We ran HSE06 hybrid DFT on a F vacancy (VF) in Al2SnB2O6F2 (I4_1/amd) and found that its transition level above valence band (+1/0) is 4.06 eV, its transition level below conduction band (+1/0) is 1.28 eV, its transition level above valence band (0/-1) is 4.32 eV and its transition level below conduction band (0/-1) is 1.01 eV.

When the Y–Mg complex (YZr–MgHf) in ordered Hf0.5Zr0.5O2 (Pc) (an ordered alloy) is calculated with HSE06 hybrid DFT, the metastable transition level above valence band (-1/-2) is 1.35 eV, the metastable transition level below conduction band (-1/-2) is 4.23 eV, the metastable transition level above valence band (-2/-3) is 1.32 eV and the metastable transition level below conduction band (-2/-3) is 4.26 eV.

When the dilute limit of Se doping in Sn3PdSr (I4mm) is calculated with r2SCAN meta-GGA (remark: it replaces Sn), the heat of solution at saturation is 2.15 eV and the change of volume is -0.1 Å³ per solute atom.

When the (100) surface of Eu2Os3B5 (C2) (ending in Eu over B) is calculated with r2SCAN meta-GGA, the tensile surface stress averaged over directions is 0.5 N/m.

When a Hg vacancy (VHg) in ordered Mg0.5Hg0.5Se (P-4m2) (in the growth that favours it most) is calculated with r2SCAN+rVV10 with HSE06 band edges (remark: further charges may be stable), the formation energy with Fermi level at valence band top (charge +2) is 1.28 eV, the formation energy with Fermi level at valence band top (charge 0) is 2.05 eV, the formation energy with Fermi level at valence band top (charge -1) is 2.58 eV and the formation energy with Fermi level at valence band top (charge -2) is 3.47 eV.

We ran r2SCAN meta-GGA on CaB3O6H(110) (Pna2_1) (H-terminated, with O and H beneath, from the bulk band edges) and found that its ionization potential is 7.39 eV.

When a Ca vacancy (VCa) in CuCaP (P6_3/mmc) is calculated with r2SCAN with HSE06 band edges, the transition level above valence band (0/-1) is 0.01 eV, the transition level below conduction band (0/-1) is 0.40 eV, the transition level above valence band (-1/-2) is 0.04 eV and the transition level below conduction band (-1/-2) is 0.37 eV.

When LiSe2Br6 (C2/m) is calculated with r2SCAN+rVV10, the nearest neighbours (Se–Br) is 2.32 Å and the nearest neighbours (Li–Br) is 2.61 Å.